ωB97M-V/SMD//B3LYP-D4 run on HF2⁻-mediated Si-Si bond rupture of Si(NH2)3-SiH3 in aqueous solution, a cluster model of SRN (silicon-rich nitride), 3 additional explicit H₂O, etchant at 1 mol L⁻¹, associative reaction path (remark: this method missed its lab check) finished: Gibbs energy of the third intermediate relative to the separated reactants (with the bond broken and a new group on the center, 25 °C) = -40.0 kJ/mol, Gibbs energy of the fourth transition state relative to the separated reactants (H transfer, 25 °C) = -11.5 kJ/mol, Gibbs energy of the product complex relative to the separated reactants (25 °C) = -133.1 kJ/mol
PBE0-D3(BJ)/SMD//B3LYP-D4 run on H-rich nitride or polysilazane cluster SiH2(NH2)-H: Si-H bond cleavage by aqueous HF2⁻, 3 additional explicit H₂O, etchant at 1 mol L⁻¹, associative reaction path (remark: this method missed its lab check) finished: Gibbs energy of the third intermediate relative to the separated reactants (with the bond broken and a new group on the center, 25 °C) = 22.2 kJ/mol, Gibbs energy of the fourth transition state relative to the separated reactants (H transfer, 25 °C) = 32.4 kJ/mol, Gibbs energy of the product complex relative to the separated reactants (25 °C) = -70.9 kJ/mol
DLPNO-CCSD(T)/CBS//B3LYP-D4 plus ωB97M-V/SMD solvation run on acid hydrolysis of the Si–O bond in the SiO2 cluster model Si(OH)F2-OSiH3 by aqueous H3O⁺, 2 additional explicit H₂O, etchant at 1 mol L⁻¹, associative reaction path (remark: this method missed its lab check; probably too high, as the hydronium must stay beside the bond) finished: Gibbs energy of the third intermediate relative to the separated reactants (adduct, 25 °C) = 74.3 kJ/mol, Gibbs energy of the fourth transition state relative to the separated reactants (Si-O breaks, 25 °C) = 75.3 kJ/mol, Gibbs energy of the product complex relative to the separated reactants (25 °C) = 47.8 kJ/mol